First-principles data

[r2SCAN+rVV10] Cd1 Sn1 Te4 Zn2 (R3m, rhombohedral): heat of formation = -0.44 eV/atom
[r2SCAN] Fe1 H5 Mg2 (I4/mmm, tetragonal): magnetization M = 0.00 μB per atom
[r2SCAN] Ga1 N1 O1 Zn1 (P3m1, trigonal): ρ_calc = 5.93 g cm⁻³, decomposition energy (negative if stable) = -9 meV atom⁻¹, cohesion energy = 4.14 eV/atom
[r2SCAN] Sb1 Se1 Th1 (P4/nmm, tetragonal): computed band-gap energy = 0.00 eV
[PBE] Dy1 O2 Rb1 (R-3m, rhombohedral) (remark: 4f moments left out): magnetization M = 0.00 μB per atom
[r2SCAN] Ir2 Ni1 Ta1 (Cmcm, orthorhombic): ρ_calc = 18.48 g cm⁻³, decomposition energy (negative if stable) = 35 meV atom⁻¹, cohesion energy = 7.30 eV/atom, total density of states (TDOS) at E_F = 0.53 per eV per atom
[r2SCAN] glaserite-type Rb3YV2O8: magnetization M = 0.00 μB per atom
[r2SCAN] Ni1 Pd2 Zn1 (I4/mmm, tetragonal): volume = 13.4 A^3/atom
[r2SCAN] EuBrCl (Pnma): computed band-gap energy = 1.29 eV
[derived from r2SCAN and from AFQMC on cohesion (with the RPA's size correction)] C1 N4 Si2 (Aea2, orthorhombic): volumetric cohesive energy from auxiliary-field quantum Monte Carlo = 0.449 eV/Å³
[r2SCAN+rVV10] Cs1 Mn1 P1 (P4/nmm, tetragonal): ρ_calc = 4.60 g cm⁻³, decomposition energy (negative if stable) = -123 meV atom⁻¹, cohesion energy = 3.28 eV/atom
[r2SCAN] Mn1 P2 Sr1 (P2_1/m, monoclinic): site magnetic moment (max.) = 3.70 Bohr magnetons, magnetization = 0.00 T, energy of the lowest non-ferromagnetic order relative to the ferromagnetic state = -527.7 meV per magnetic atom
[r2SCAN+rVV10] Cs2SBr6 (Fm-3m): computed minimum direct energy gap = 1.94 eV
[the RPA on the volume (on PBEsol's orbitals)] B1 Li3 O5 Si1 (P2_1, monoclinic): RPA equilibrium volume = 8.59 A^3/atom
[r2SCAN+rVV10] Br1 Cl5 Y2 (P2_1/m, monoclinic): magnetization M = 0.00 μB per atom
[r2SCAN] C3 U2 W1 (R-3m, rhombohedral): ρ_calc = 14.76 g cm⁻³, cohesion energy = 7.22 eV/atom, total density of states (TDOS) at E_F = 0.641 per eV per atom
[PBE] Ta4B2O13 (C2): volume = 14.7 A^3/atom
[HSE06] SrBiCuOSe2 (P21/m): computed band-gap energy = 1.93 eV
[HSE06] La1 S2 Se1 Y1 (Cmc2_1, orthorhombic): computed band-gap energy = 1.45 eV
[r2SCAN+rVV10] Ru2 Sb1 Ti1(100) surface (I4/mmm, tetragonal): work function φ = 4.26 eV
[r2SCAN] Al1 Be1 Rh2 (P4/mmm, tetragonal): heat of formation = -0.94 eV/atom
[r2SCAN+U with independent particles and r2SCAN+U's gap, where absorption reaches 1 per μm] Be1 Cr12 Ge1 O21 (R3, rhombohedral), gap: own, wavelength: 589, thickness: 500 (remark: by direct transitions alone, 0.24 eV above the indirect gap): photon energy at which the absorption coefficient reaches 1 μm⁻¹ = 2.82 eV
[r2SCAN] Al3 Au2 Hf3 Pd1 (I-4m2, tetragonal): magnetization M = 0.00 μB per atom
[PBE] YMgCo4 (F-43m): volume = 14.4 A^3/atom